DFT results

[r2SCAN+SOC] intermetallic Nb3IrPt2(101) in P4/mmm, 10.9 Å thin film (remark: doubtful: it includes the strain energy of another functional's geometry): surface energy = 2.80 J m⁻²